When Y4Ag2InGa [R-3m] is calculated with PBEsol, the bulk modulus is 73 GPa.
When the (1 1 0) surface of Mo-Rh compound MoRh [P4/mmm] (9.6 Å thick film) is calculated with MS0, the theoretical VBM–CBM gap is 0.00 eV. When bulk MoRh (phase not stated) is measured, the band gap is 0 eV (a metal, no gap).
We ran HISS+SOC on Br5 Cl1 Cs2 Ti1(1 0 0) surface [I4mm] (3.7 Å thick film) and found that its EA is 3.92 eV.
When a freestanding sheet of Bi2 Po3 [R-3m] (3L) is calculated with PET-MAD-S 1.6+D3(BJ) (machine-learned potential), the cleaving energy is 0.54 J/m2.